Computed values

| formula | space group | method | result |
|---|---|---|---|
| Ac₂Po₃S₂ | Cmcm, orthorhombic | r2SCAN meta-GGA | current spin polarisation (positive for majority spin) 0.00 %; smallest unscreened plasma frequency for any polarisation direction 0.24 eV; maximum directional plasma frequency ω_p,max 7.50 eV; product of bulk resistivity and electron mean free path 22.6 10⁻¹⁶ Ω m²; ρ × λ (best axis) 15.0 10⁻¹⁶ Ω m²; root mean square Fermi velocity 16.21 10⁵ m/s |
| Cd3In | Cmcm | r2SCAN+rVV10 | current spin polarisation (positive for majority spin) 0.00 %; root mean square Fermi velocity 13.10 10⁵ m/s; smallest unscreened plasma frequency for any polarisation direction 5.77 eV; product of bulk resistivity and electron mean free path 12.2 10⁻¹⁶ Ω m²; ρ × λ (best axis) 10.3 10⁻¹⁶ Ω m²; ρλ along the worst axis 18.3 10⁻¹⁶ Ω m² |
| AcMg₂Bi₂ | P3̄m1, trigonal | r2SCAN+rVV10 | current spin polarisation (positive for majority spin) 0.00 %; root mean square Fermi velocity 6.16 10⁵ m/s; smallest unscreened plasma frequency for any polarisation direction 1.29 eV; product of bulk resistivity and electron mean free path 24.3 10⁻¹⁶ Ω m²; ρ × λ (best axis) 17.1 10⁻¹⁶ Ω m²; ρλ along the worst axis 155.6 10⁻¹⁶ Ω m² |
| NaBa₃Hf₂Nb₂O₁₂ | P4̄m2, tetragonal | r2SCAN meta-GGA | current spin polarisation (positive for majority spin) 0.00 %; smallest unscreened plasma frequency for any polarisation direction 2.48 eV; maximum directional plasma frequency ω_p,max 2.51 eV; product of bulk resistivity and electron mean free path 32.3 10⁻¹⁶ Ω m²; ρ × λ (best axis) 32.2 10⁻¹⁶ Ω m²; ρλ along the worst axis 32.4 10⁻¹⁶ Ω m² |
| Nb₅Ni₄P₄ | I4/m, tetragonal | r2SCAN+rVV10 | current spin polarisation (positive for majority spin) 0.00 %; root mean square Fermi velocity 2.69 10⁵ m/s; smallest unscreened plasma frequency for any polarisation direction 2.32 eV; product of bulk resistivity and electron mean free path 23.6 10⁻¹⁶ Ω m²; ρ × λ (best axis) 21.0 10⁻¹⁶ Ω m²; ρλ along the worst axis 25.1 10⁻¹⁶ Ω m² |
| Tm₁₁S₁₄ | C2/m, monoclinic | r2SCAN meta-GGA | current spin polarisation (positive for majority spin) 0.00 %; smallest unscreened plasma frequency for any polarisation direction 0.85 eV; maximum directional plasma frequency ω_p,max 3.76 eV; product of bulk resistivity and electron mean free path 33.4 10⁻¹⁶ Ω m²; ρ × λ (best axis) 19.7 10⁻¹⁶ Ω m²; ρλ along the worst axis 221.4 10⁻¹⁶ Ω m² |
| hexagonal HfB₂ | - | r2SCAN meta-GGA | current spin polarisation (positive for majority spin) 0.00 %; smallest unscreened plasma frequency for any polarisation direction 4.72 eV; maximum directional plasma frequency ω_p,max 4.92 eV; product of bulk resistivity and electron mean free path 21.9 10⁻¹⁶ Ω m²; ρ × λ (best axis) 21.3 10⁻¹⁶ Ω m²; ρλ along the worst axis 23.3 10⁻¹⁶ Ω m² |
| BaTaO₃ | Pm3̄m, cubic | r2SCAN meta-GGA | current spin polarisation (positive for majority spin) 0.00 %; smallest unscreened plasma frequency for any polarisation direction 4.89 eV; maximum directional plasma frequency ω_p,max 4.89 eV; product of bulk resistivity and electron mean free path 15.1 10⁻¹⁶ Ω m²; ρ × λ (best axis) 15.1 10⁻¹⁶ Ω m²; ρλ along the worst axis 15.1 10⁻¹⁶ Ω m² |
| TiNbS₄ | P3̄m1, trigonal | r2SCAN+rVV10 | current spin polarisation (positive for majority spin) 0.00 %; root mean square Fermi velocity 4.22 10⁵ m/s; smallest unscreened plasma frequency for any polarisation direction 0.54 eV; product of bulk resistivity and electron mean free path 23.8 10⁻¹⁶ Ω m²; ρ × λ (best axis) 16.1 10⁻¹⁶ Ω m²; ρλ along the worst axis 701.8 10⁻¹⁶ Ω m² |
| HfGeSi | Cmcm, orthorhombic | r2SCAN+rVV10 | current spin polarisation (positive for majority spin) 0.00 %; root mean square Fermi velocity 6.05 10⁵ m/s; smallest unscreened plasma frequency for any polarisation direction 2.17 eV; product of bulk resistivity and electron mean free path 26.8 10⁻¹⁶ Ω m²; ρ × λ (best axis) 21.1 10⁻¹⁶ Ω m²; ρλ along the worst axis 56.3 10⁻¹⁶ Ω m² |
| CdTe₃ | Im3̄m, cubic | r2SCAN+rVV10 | current spin polarisation (positive for majority spin) 0.00 %; root mean square Fermi velocity 14.75 10⁵ m/s; smallest unscreened plasma frequency for any polarisation direction 7.90 eV; product of bulk resistivity and electron mean free path 12.0 10⁻¹⁶ Ω m²; ρ × λ (best axis) 12.0 10⁻¹⁶ Ω m²; ρλ along the worst axis 12.0 10⁻¹⁶ Ω m² |
| 6R-CaGe₂ | R3̄m, rhombohedral | r2SCAN meta-GGA | current spin polarisation (positive for majority spin) 0.00 %; smallest unscreened plasma frequency for any polarisation direction 1.33 eV; maximum directional plasma frequency ω_p,max 1.53 eV; product of bulk resistivity and electron mean free path 105.5 10⁻¹⁶ Ω m²; ρ × λ (best axis) 93.6 10⁻¹⁶ Ω m²; ρλ along the worst axis 141.5 10⁻¹⁶ Ω m² |
| KHf2Zr6As4Te8 | P-3m1 | r2SCAN meta-GGA | current spin polarisation (positive for majority spin) 0.00 %; smallest unscreened plasma frequency for any polarisation direction 0.24 eV; maximum directional plasma frequency ω_p,max 3.68 eV; product of bulk resistivity and electron mean free path 31.8 10⁻¹⁶ Ω m²; ρ × λ (best axis) 21.3 10⁻¹⁶ Ω m²; root mean square Fermi velocity 5.50 10⁵ m/s |
| SrY₂Te₃ | P6₃/mmc, hexagonal | r2SCAN meta-GGA | current spin polarisation (positive for majority spin) 0.00 %; smallest unscreened plasma frequency for any polarisation direction 1.95 eV; maximum directional plasma frequency ω_p,max 3.50 eV; product of bulk resistivity and electron mean free path 28.1 10⁻¹⁶ Ω m²; ρ × λ (best axis) 22.4 10⁻¹⁶ Ω m²; ρλ along the worst axis 58.2 10⁻¹⁶ Ω m² |
| ScTa₂S₆ | P3̄1m, trigonal | r2SCAN+rVV10 | current spin polarisation (positive for majority spin) 95 %; root mean square Fermi velocity 1.80 10⁵ m/s; smallest unscreened plasma frequency for any polarisation direction 1.22 eV; product of bulk resistivity and electron mean free path 45.1 10⁻¹⁶ Ω m²; ρ × λ (best axis) 40.6 10⁻¹⁶ Ω m²; ρλ along the worst axis 57.8 10⁻¹⁶ Ω m² |
| Nb₂O₃F₃ | F4̄3m, cubic | r2SCAN meta-GGA | current spin polarisation (positive for majority spin) 100 %; smallest unscreened plasma frequency for any polarisation direction 0.25 eV; maximum directional plasma frequency ω_p,max 0.25 eV; product of bulk resistivity and electron mean free path 774.7 10⁻¹⁶ Ω m²; ρ × λ (best axis) 774.7 10⁻¹⁶ Ω m²; ρλ along the worst axis 774.7 10⁻¹⁶ Ω m² |
| AgTe3 | Im-3m | r2SCAN+rVV10 | current spin polarisation (positive for majority spin) 0.00 %; root mean square Fermi velocity 8.93 10⁵ m/s; smallest unscreened plasma frequency for any polarisation direction 6.58 eV; product of bulk resistivity and electron mean free path 12.1 10⁻¹⁶ Ω m²; ρ × λ (best axis) 12.1 10⁻¹⁶ Ω m²; ρλ along the worst axis 12.1 10⁻¹⁶ Ω m² |
| IrGa2 | Fm-3m | r2SCAN+rVV10 | current spin polarisation (positive for majority spin) 0.00 %; root mean square Fermi velocity 9.71 10⁵ m/s; smallest unscreened plasma frequency for any polarisation direction 7.74 eV; product of bulk resistivity and electron mean free path 8.5 10⁻¹⁶ Ω m²; ρ × λ (best axis) 8.5 10⁻¹⁶ Ω m²; ρλ along the worst axis 8.5 10⁻¹⁶ Ω m² |
| Ir₃Si₄ | Pnma, orthorhombic | r2SCAN meta-GGA | current spin polarisation (positive for majority spin) 0.00 %; smallest unscreened plasma frequency for any polarisation direction 2.24 eV; maximum directional plasma frequency ω_p,max 4.70 eV; product of bulk resistivity and electron mean free path 33.4 10⁻¹⁶ Ω m²; ρ × λ (best axis) 17.2 10⁻¹⁶ Ω m²; ρλ along the worst axis 78.1 10⁻¹⁶ Ω m² |
| Be₂GaC | P3̄m1, trigonal | r2SCAN meta-GGA | current spin polarisation (positive for majority spin) 0.00 %; smallest unscreened plasma frequency for any polarisation direction 6.93 eV; maximum directional plasma frequency ω_p,max 7.27 eV; product of bulk resistivity and electron mean free path 11.8 10⁻¹⁶ Ω m²; ρ × λ (best axis) 11.1 10⁻¹⁶ Ω m²; ρλ along the worst axis 13.6 10⁻¹⁶ Ω m² |
| ScAg3 | I4/mmm | r2SCAN meta-GGA | current spin polarisation (positive for majority spin) 0.00 %; smallest unscreened plasma frequency for any polarisation direction 3.44 eV; maximum directional plasma frequency ω_p,max 5.13 eV; product of bulk resistivity and electron mean free path 14.7 10⁻¹⁶ Ω m²; ρ × λ (best axis) 12.3 10⁻¹⁶ Ω m²; ρλ along the worst axis 24.3 10⁻¹⁶ Ω m² |
| Ag₃Au₂In | Pmmm, orthorhombic | r2SCAN meta-GGA | current spin polarisation (positive for majority spin) 0.00 %; smallest unscreened plasma frequency for any polarisation direction 7.20 eV; maximum directional plasma frequency ω_p,max 8.13 eV; product of bulk resistivity and electron mean free path 10.9 10⁻¹⁶ Ω m²; ρ × λ (best axis) 10.2 10⁻¹⁶ Ω m²; ρλ along the worst axis 12.6 10⁻¹⁶ Ω m² |
| HfBeAs | P6̄m2, hexagonal | r2SCAN+rVV10 | current spin polarisation (positive for majority spin) 0.00 %; root mean square Fermi velocity 6.95 10⁵ m/s; smallest unscreened plasma frequency for any polarisation direction 6.44 eV; product of bulk resistivity and electron mean free path 7.5 10⁻¹⁶ Ω m²; ρ × λ (best axis) 5.9 10⁻¹⁶ Ω m²; ρλ along the worst axis 8.6 10⁻¹⁶ Ω m² |
| TiP-type HfP | - | r2SCAN meta-GGA | current spin polarisation (positive for majority spin) 0.00 %; smallest unscreened plasma frequency for any polarisation direction 2.49 eV; maximum directional plasma frequency ω_p,max 3.65 eV; product of bulk resistivity and electron mean free path 25.9 10⁻¹⁶ Ω m²; ρ × λ (best axis) 22.2 10⁻¹⁶ Ω m²; ρλ along the worst axis 39.2 10⁻¹⁶ Ω m² |
| Y2TeSe | R-3m | r2SCAN+rVV10 | current spin polarisation (positive for majority spin) 0.00 %; root mean square Fermi velocity 5.51 10⁵ m/s; smallest unscreened plasma frequency for any polarisation direction 2.08 eV; product of bulk resistivity and electron mean free path 27.2 10⁻¹⁶ Ω m²; ρ × λ (best axis) 21.5 10⁻¹⁶ Ω m²; ρλ along the worst axis 57.3 10⁻¹⁶ Ω m² |
| ZrIr | Cmcm | r2SCAN meta-GGA | current spin polarisation (positive for majority spin) 0.00 %; smallest unscreened plasma frequency for any polarisation direction 2.41 eV; maximum directional plasma frequency ω_p,max 5.78 eV; product of bulk resistivity and electron mean free path 17.5 10⁻¹⁶ Ω m²; ρ × λ (best axis) 9.9 10⁻¹⁶ Ω m²; ρλ along the worst axis 47.0 10⁻¹⁶ Ω m² |
| SrCa₂Pt₂Zn₂P₄ | P3̄m1, trigonal | r2SCAN meta-GGA | current spin polarisation (positive for majority spin) 0.00 %; smallest unscreened plasma frequency for any polarisation direction 0.28 eV; maximum directional plasma frequency ω_p,max 4.77 eV; product of bulk resistivity and electron mean free path 25.7 10⁻¹⁶ Ω m²; ρ × λ (best axis) 17.2 10⁻¹⁶ Ω m²; root mean square Fermi velocity 6.84 10⁵ m/s |
| BaCu2Bi2 | I4/mmm | r2SCAN+rVV10 | current spin polarisation (positive for majority spin) 0.00 %; root mean square Fermi velocity 5.40 10⁵ m/s; smallest unscreened plasma frequency for any polarisation direction 2.55 eV; product of bulk resistivity and electron mean free path 25.4 10⁻¹⁶ Ω m²; ρ × λ (best axis) 21.4 10⁻¹⁶ Ω m²; ρλ along the worst axis 40.1 10⁻¹⁶ Ω m² |
| KY₂CCl₂ | P6₃/mmc, hexagonal | r2SCAN meta-GGA | current spin polarisation (positive for majority spin) 0.00 %; smallest unscreened plasma frequency for any polarisation direction 0.80 eV; maximum directional plasma frequency ω_p,max 3.45 eV; product of bulk resistivity and electron mean free path 30.6 10⁻¹⁶ Ω m²; ρ × λ (best axis) 21.2 10⁻¹⁶ Ω m²; ρλ along the worst axis 286.0 10⁻¹⁶ Ω m² |
| Sc3HfN4 | I4/mmm | r2SCAN meta-GGA | current spin polarisation (positive for majority spin) 0.00 %; smallest unscreened plasma frequency for any polarisation direction 4.77 eV; maximum directional plasma frequency ω_p,max 5.26 eV; product of bulk resistivity and electron mean free path 16.7 10⁻¹⁶ Ω m²; ρ × λ (best axis) 15.9 10⁻¹⁶ Ω m²; ρλ along the worst axis 18.6 10⁻¹⁶ Ω m² |
| MgCu₄Sb₂ | P4/mmm, tetragonal | r2SCAN meta-GGA | current spin polarisation (positive for majority spin) 0.00 %; smallest unscreened plasma frequency for any polarisation direction 2.92 eV; maximum directional plasma frequency ω_p,max 3.05 eV; product of bulk resistivity and electron mean free path 36.7 10⁻¹⁶ Ω m²; ρ × λ (best axis) 35.3 10⁻¹⁶ Ω m²; ρλ along the worst axis 37.5 10⁻¹⁶ Ω m² |
| Ho₂CuGe₃ | P3m1, trigonal | r2SCAN meta-GGA | current spin polarisation (positive for majority spin) 0.00 %; smallest unscreened plasma frequency for any polarisation direction 2.16 eV; maximum directional plasma frequency ω_p,max 5.08 eV; product of bulk resistivity and electron mean free path 19.7 10⁻¹⁶ Ω m²; ρ × λ (best axis) 14.8 10⁻¹⁶ Ω m²; ρλ along the worst axis 60.0 10⁻¹⁶ Ω m² |